Relaxed structures from a DFT study of a free-standing (100) film of 6 cation layers cut from polar orthorhombic (Pca21) HfO2; polar axis c, bare

They can include metastable forms, forms that only their symmetry keeps from distorting, and reference structures, such as a clean host or a free molecule. Many lattices were held, and may come from another functional. Learned potentials proposed many of the starting structures, and made any amorphous part.

A film (12 Hf and 24 O atoms), relaxed in r2SCAN+rVV10:
36
Lattice="5.0147 0 0 0 5.0381 0 0 0 29.4" pbc="T T F"
O 2.348 3.487 6.984
O 4.823 0.772 7.215
Hf 3.602 2.252 7.891
Hf 1.129 4.626 8.13
O 2.363 1.03 8.745
O 0.036 3.084 9.054
O 2.562 3.443 9.598
O 0.231 0.421 9.967
Hf 1.442 1.978 10.502
Hf 3.958 4.237 10.881
O 2.728 0.736 11.39
O 0 2.681 11.826
O 2.484 3.118 12.219
O 4.786 0.025 12.677
Hf 3.56 1.592 13.164
Hf 1.057 3.813 13.567
O 2.276 0.338 14.048
O 5.002 2.27 14.523
O 2.522 2.718 14.877
O 0.233 4.65 15.352
Hf 1.452 1.175 15.833
Hf 3.964 3.397 16.236
O 2.738 4.963 16.724
O 0.024 1.871 17.181
O 2.508 2.308 17.574
O 4.796 4.253 18.01
Hf 3.566 0.751 18.519
Hf 1.067 3.01 18.899
O 2.278 4.568 19.434
O 4.962 1.546 19.802
O 2.473 1.904 20.346
O 0.146 3.958 20.655
Hf 1.38 0.362 21.27
Hf 3.921 2.736 21.509
O 2.701 4.216 22.185
O 0.161 1.501 22.416
